First-principles data

## GaAs (F-43m), substitutional B on the Ga sublattice at an anti-phase boundary on (110), after lateral translation from the ideal structure, q = 0, ΔE = E(defect at fault) − E(defect in bulk)
PBEsol on rescaled r2SCAN geometries (VASP) results
remark: not checked against measurements; the reference site may not be converged
site energy at 0.9 Å from the fault center with 1 Ga and 3 As neighbors: -0.198 eV
segregation energy at a site with 4 arsenic neighbours, 3.0 Å from the fault centre: 0.088 eV

## SiC (P63mc), phosphorus substituting for carbon at a (0001) quadruple Shockley-type stacking fault, (4,4) in Zhdanov notation,, 4H polytype, Zhdanov notation read towards the Si face, charge state +1, referenced to its bulk cubic site on the lower-energy side of the polar fault
r2SCAN (VASP) results
remark: not checked against measurements; uncertain by about 0.01 eV from the potential step across the fault
segregation energy in a hexagonally stacked layer 0.9 Å from the fault centre towards the cation face: 0.143 eV
relative energy of the site in a cubic-stacked layer 1.6 Å from the fault centre towards the anion-terminated face: 0.159 eV
E_seg (cubic stacking, 3.5 Å from the fault midplane toward the cation face): 0.134 eV
relative energy of the site in a cubic-stacked layer 4.1 Å from the fault centre towards the anion-terminated face: 0.098 eV
site energy E_site in hexagonal (ABA) stacking at a distance of 14.2 Å from the central plane of the fault in the anion-face direction: 0.012 eV

## Ge (Fd-3m), As replacing Ge at the coherent twin interface with (111) twin plane, defect charge 0, associated carrier present (high-doping regime), vs. its site in the bulk
r2SCAN (VASP) results
remark: not checked against measurements
segregation energy in a hexagonally stacked layer 1.2 Å from the fault centre: -0.040 eV
site energy at 2.1 Å from the fault center (cubic stacking): -0.036 eV
site energy at 4.5 Å from the fault center (cubic stacking): 0.009 eV
site energy at 5.3 Å from the fault center (cubic stacking): 0.000 eV

## Si (Fd-3m), S on Si's site at the intrinsic stacking fault on (111), charge 0, relative to its site in the bulk
PBEsol on rescaled r2SCAN geometries (VASP) results
remark: not checked against measurements
segregation energy in a hexagonally stacked layer 0.4 Å from the fault centre: -0.170 eV
segregation energy in a hexagonally stacked layer 2.8 Å from the fault centre: 0.069 eV